{"compound": "Ge2ZrTiO6", "space_group": "Pm", "system": "at the lattice parameters of Ge2HfZrO6", "method": "DFT-PBEsol", "calculated band gap [eV]": 2.31}